Q: What does DFT (r2SCAN) give for Ag₃Sc₃SnSe₈ (space group R-3m)?
A: The interband ε2 (0.5 eV) is 0.86, the interband ε2 (0.75 eV) is 0.84, the interband ε2 (1 eV) is 0.89, the interband ε2 (1.25 eV) is 1.1, the interband ε2 (1.5 eV) is 1.1 and the interband ε2 (2 eV) is 3.3.